Crystal	Space group	Theory	Remark	Result
Pt3FeNi4	Pmm2, No. 25	DFT-PBEsol	-	magnetization M 0.81 μB/atom
cubic perovskite CaCrO3	-	RPA@r2SCAN	not the ground state	E_f -2.53 eV atom⁻¹